{"formula": "NbSi₂", "sg": "P6₂22", "case": "vacancy-mediated Ta diffusion, on the Nb sublattice, in a pair with one Nb vacancy", "xc": "RPBE on r2SCAN geometries", "remark": "not checked against measurements; an upper bound; activation energies built on it missed their lab check", "migration energy for three-dimensional diffusion [eV]": 4.75, "energy of the highest solute–vacancy exchange transition state above the lowest-energy solute–vacancy pair [eV]": 4.68}
{"formula": "diffusion of the pair of substitutional Cl and a vacancy on Al sites along the coincidence interface of Al3Sc(111) with Ti-terminated TiN(111)", "case": "matched at 1:4 surface cells, rotated by 0°, TiN strained by -3.4% and -3.4%", "xc": "RPBE", "remark": "the same calculation in r2SCAN missed its lab check; an idealized interface", "[101̄] migration barrier [eV]": 1.45, "[1̄21̄] migration barrier [eV]": 1.45, "lowest-direction migration energy relative to bulk [eV]": 0.04, "migration barrier in the easiest direction minus the bulk's, plus the segregation energy [eV]": 0.08}
{"formula": "NbB2", "sg": "P6/mmm", "case": "Ni migration by the vacancy mechanism, on Nb's site, paired with a vacancy of Nb", "xc": "PBEsol on r2SCAN geometries", "remark": "not checked against measurements; activation energies built on it missed their lab check", "activation energy for migration within the (001) plane [eV]": 4.96, "Em (3D), upper bound [eV]": 7.46, "energy of the highest solute–vacancy exchange transition state above the lowest-energy solute–vacancy pair [eV]": 4.96}
{"formula": "transport of a substitutional Cu atom with an accompanying vacancy on the Al sublattice along the Σ3 (111)[11̄0] symmetric tilt grain boundary of CsCl-prototype IrAl", "xc": "RPBE", "remark": "not checked against measurements", "[11̄0] migration barrier [eV]": 1.02, "[112̄] migration barrier [eV]": 1.02, "lowest-direction migration energy relative to bulk [eV]": -1.28, "migration barrier in the easiest direction minus the bulk's, plus the segregation energy [eV]": 1.00}
{"formula": "Ti₂CN", "sg": "I4₁/amd", "case": "vacancy-mediated Ir diffusion, ordered alloy, substitutional on the Ti site, paired with a Ti vacancy", "xc": "RPBE on r2SCAN geometries", "remark": "not checked against measurements; activation energies built on it missed their lab check", "migration energy for three-dimensional diffusion [eV]": 3.77, "energy of the highest solute–vacancy exchange transition state above the lowest-energy solute–vacancy pair [eV]": 2.74}
{"formula": "MoN", "sg": "Pnma", "case": "vacancy-mediated Cr diffusion, Mo-site substitution plus Mo vacancy, b < c < a cell convention", "xc": "optB86b-vdW on r2SCAN geometries", "remark": "not checked against measurements; the perfect host can distort, which makes this less sure; activation energies built on it missed their lab check", "migration barrier Em (∥ [010]) [eV]": 2.46, "upper-bound migration barrier for diffusion in the (100) plane [eV]": 2.78, "Em (3D), upper bound [eV]": 3.19, "energy of the highest solute–vacancy exchange transition state above the lowest-energy solute–vacancy pair [eV]": 1.94}
{"formula": "interstitial-mechanism diffusion of F along the Σ3 (111)/[11̄0] symmetric tilt grain boundary of RuAl (CsCl type)", "xc": "DFT (PBEsol)", "remark": "not checked against measurements", "[11̄0] migration barrier [eV]": 1.67, "[112̄] migration barrier [eV]": 1.67, "lowest-direction migration energy relative to bulk [eV]": 1.55, "migration barrier in the easiest direction minus the bulk's, plus the segregation energy [eV]": -1.07}
{"formula": "Mo₂C", "sg": "Pbcn", "case": "Mg diffusing interstitially, lattice constants a < c < b", "xc": "r2SCAN meta-GGA", "remark": "not checked against measurements", "migration barrier Em (∥ [001]) [eV]": 0.83, "migration energy for three-dimensional diffusion [eV]": 1.75, "transition-state solution energy of Mg, highest saddle, vs. elemental bulk Mg [eV]": 6.48}
{"formula": "TaN", "sg": "P6̄2m", "case": "vacancy-mediated Be diffusion, on the Ta sublattice, in a pair with one Ta vacancy", "xc": "optB86b-vdW on r2SCAN geometries", "remark": "not checked against measurements; activation energies built on it missed their lab check", "migration barrier Em (∥ [001]) [eV]": 4.41, "Em (3D), upper bound [eV]": 4.67, "energy of the highest solute–vacancy exchange transition state above the lowest-energy solute–vacancy pair [eV]": 2.36}
{"formula": "diffusion of the pair of substitutional Si and a vacancy on Ti sites along the Σ13 (510)[001] symmetric tilt grain boundary in rock-salt TiN", "xc": "r2SCAN meta-GGA", "remark": "not checked against measurements", "[15̄0] migration barrier [eV]": 3.91}
{"formula": "diffusion of the interstitial H along the (111) twin boundary in MnP-type NiSi", "xc": "DFT (PBEsol)", "remark": "not checked against measurements", "[11̄0] migration barrier [eV]": 0.90, "in-plane diffusion barrier normal to [11̄0] [eV]": 0.90, "lowest-direction migration energy relative to bulk [eV]": 0.57, "migration barrier in the easiest direction minus the bulk's, plus the segregation energy [eV]": -0.21}
{"formula": "Au", "sg": "Fm3̄m", "case": "vacancy-mediated Sb diffusion, on the Au sublattice, in a pair with one Au vacancy", "xc": "r2SCAN meta-GGA", "remark": "not checked against measurements", "migration energy for three-dimensional diffusion [eV]": 0.54, "energy of the highest solute–vacancy exchange transition state above the lowest-energy solute–vacancy pair [eV]": 0.44, "Eb(solute–vacancy), with Eb > 0 for attraction [eV]": 0.21}
{"formula": "AlTa₂C", "sg": "P6₃/mmc", "case": "vacancy-mediated Ti diffusion, starting from Ti_Al + V_Al, lowest-energy pair with Ti moved to the Ta site", "xc": "optB86b-vdW on r2SCAN geometries", "remark": "not checked against measurements; activation energies built on it missed their lab check", "activation energy for migration within the (001) plane [eV]": 1.33, "energy of the highest solute–vacancy exchange transition state above the lowest-energy solute–vacancy pair [eV]": 1.33}
{"formula": "RhSi", "sg": "Pnma", "case": "vacancy-mediated Cu diffusion, substitutional on the Si site, paired with a Si vacancy, b < a < c setting", "xc": "r2SCAN meta-GGA", "remark": "not checked against measurements; activation energies built on it missed their lab check", "migration barrier Em (∥ [010]) [eV]": 0.53, "Em (3D), upper bound [eV]": 1.69, "energy of the highest solute–vacancy exchange transition state above the lowest-energy solute–vacancy pair [eV]": 0.36}
{"formula": "Al₃Nb", "sg": "I4/mmm", "case": "vacancy-mediated In diffusion, on the Al sublattice, in a pair with one Al vacancy", "xc": "RPBE on r2SCAN geometries", "remark": "not checked against measurements; activation energies built on it missed their lab check", "activation energy for migration within the (001) plane [eV]": 0.88, "Em (3D), upper bound [eV]": 1.37, "energy of the highest solute–vacancy exchange transition state above the lowest-energy solute–vacancy pair [eV]": 0.74}
{"formula": "3C-SiC", "sg": "F4̄3m", "case": "Zr diffusing interstitially, path: the lowest for long-range travel, charge +2", "xc": "r2SCAN meta-GGA", "remark": "a change of spin could lower the barrier; a doubtful electronic state; not checked against measurements", "diffusion barrier [eV]": 1.69}
{"formula": "quartz-type GeO₂", "case": "S diffusing interstitially, path: the lowest for long-range travel along one line, charge 0", "xc": "DFT (PBEsol)", "remark": "not checked against measurements", "diffusion barrier [eV]": 0.87}
{"formula": "diffusion of the interstitial O along the coherent interface of C54 TiSi2(001) with O-terminated α-quartz SiO2(0001)", "case": "matched at 1:1 surface cells, rotated by 0.1°, SiO2 strained by -2.9% and -3.4%, with a the shortest axis and c the longest", "xc": "r2SCAN meta-GGA", "remark": "this method missed its lab check; an idealized interface", "[110] migration barrier [eV]": 1.76, "in-plane diffusion barrier normal to [110] [eV]": 1.76, "lowest-direction migration energy relative to bulk [eV]": 1.30, "migration barrier in the easiest direction minus the bulk's, plus the segregation energy [eV]": -1.60}
{"formula": "zinc-blende InP", "case": "Sb diffusing interstitially, path: the lowest for long-range travel, charge +1", "xc": "HSE06 hybrid DFT", "diffusion barrier [eV]": 1.10}
{"formula": "α-Al₂O₃", "sg": "R3̄c", "case": "Co diffusing interstitially, path: the lowest for long-range travel along one line, charge +3", "xc": "DFT (PBEsol)", "remark": "a change of spin could lower the barrier; not checked against measurements", "diffusion barrier [eV]": 3.35, "migration volume (positive if pressure raises the barrier) [Å^3]": 5.6}
{"formula": "diffusion of the pair of substitutional Ta and a vacancy on Si sites along the (114)[1-10] symmetric tilt grain boundary in C11b MoSi2", "xc": "DFT (PBEsol)", "remark": "not checked against measurements", "[221̄] migration barrier [eV]": 5.25}
{"formula": "Pd2Si", "sg": "P-62m", "case": "Nb migration by the vacancy mechanism, on Pd's site, paired with a vacancy of Pd", "xc": "r2SCAN meta-GGA", "remark": "not checked against measurements; activation energies built on it missed their lab check", "activation energy for migration within the (001) plane [eV]": 1.81, "energy of the highest solute–vacancy exchange transition state above the lowest-energy solute–vacancy pair [eV]": 1.81}
{"formula": "HfB₂", "sg": "P6/mmm", "case": "vacancy-mediated Co diffusion, on the Hf sublattice, in a pair with one Hf vacancy", "xc": "optB86b-vdW on r2SCAN geometries", "remark": "not checked against measurements; an upper bound; activation energies built on it missed their lab check", "activation energy for migration within the (001) plane [eV]": 4.55, "energy of the highest solute–vacancy exchange transition state above the lowest-energy solute–vacancy pair [eV]": 1.42}
{"formula": "Ta", "sg": "P42/mnm", "case": "Mn migration by the interstitial mechanism", "xc": "r2SCAN meta-GGA", "remark": "not checked against measurements; activation energies built on it missed their lab check", "migration barrier Em (∥ [001]) [eV]": 1.40, "migration energy for three-dimensional diffusion [eV]": 1.46}
{"formula": "ZrC", "sg": "Fm3̄m", "case": "Pd diffusing interstitially", "xc": "RPBE on r2SCAN geometries", "remark": "not checked against measurements", "migration energy for three-dimensional diffusion [eV]": 2.12, "transition-state solution energy of Pd, highest saddle, vs. elemental bulk Pd [eV]": 7.79, "energy of the true interstitial relative to the lowest-energy configuration, in which it occupies a host site [eV]": 1.60, "activation energy for migration as a true interstitial, with no stop on a host atom's site [eV]": 0.52}
{"formula": "HfC", "sg": "Fm3̄m", "case": "vacancy-mediated Si diffusion, on the C sublattice, in a pair with one C vacancy", "xc": "PBEsol on r2SCAN geometries", "remark": "not checked against measurements; activation energies built on it missed their lab check", "migration energy for three-dimensional diffusion [eV]": 3.00, "energy of the highest solute–vacancy exchange transition state above the lowest-energy solute–vacancy pair [eV]": 2.86}
{"formula": "Al₃Ni₂", "sg": "P3̄m1", "case": "vacancy-mediated Mo diffusion, on the Ni sublattice, in a pair with one Ni vacancy", "xc": "optB86b-vdW on r2SCAN geometries", "remark": "not checked against measurements; an upper bound; activation energies built on it missed their lab check", "activation energy for migration within the (001) plane [eV]": 2.33, "Em (3D), upper bound [eV]": 3.02, "energy of the highest solute–vacancy exchange transition state above the lowest-energy solute–vacancy pair [eV]": 1.96}
{"formula": "Zr", "sg": "P6₃/mmc", "case": "vacancy-mediated Mn diffusion, on the Zr sublattice, in a pair with one Zr vacancy", "xc": "RPBE on r2SCAN geometries", "remark": "not checked against measurements", "activation energy for migration within the (001) plane [eV]": 0.85, "Em (3D), upper bound [eV]": 0.91, "energy of the highest solute–vacancy exchange transition state above the lowest-energy solute–vacancy pair [eV]": 0.85, "Eb(solute–vacancy), with Eb > 0 for attraction [eV]": -0.01}
{"formula": "WN", "sg": "Pm3̄m", "case": "Ga diffusing interstitially", "xc": "RPBE on r2SCAN geometries", "remark": "not checked against measurements", "migration energy for three-dimensional diffusion [eV]": 5.11, "transition-state solution energy of Ga, highest saddle, vs. elemental bulk Ga [eV]": 6.85}
{"formula": "VN", "sg": "P6̄m2", "case": "Si diffusing interstitially", "xc": "RPBE on r2SCAN geometries", "remark": "not checked against measurements", "migration energy for three-dimensional diffusion [eV]": 2.28, "transition-state solution energy of Si, highest saddle, vs. elemental bulk Si [eV]": 10.07}
{"formula": "Ti₃SiC₂", "sg": "P6₃/mmc", "case": "vacancy-mediated Ca diffusion, on the Si sublattice, in a pair with one Si vacancy", "xc": "optB86b-vdW on r2SCAN geometries", "remark": "not checked against measurements; activation energies built on it missed their lab check", "activation energy for migration within the (001) plane [eV]": 0.94, "energy of the highest solute–vacancy exchange transition state above the lowest-energy solute–vacancy pair [eV]": 0.81}
{"formula": "bcc W", "case": "vacancy-mediated vanadium diffusion on the W sublattice, path: the lowest for long-range travel", "xc": "r2SCAN meta-GGA", "diffusion barrier [eV]": 1.98}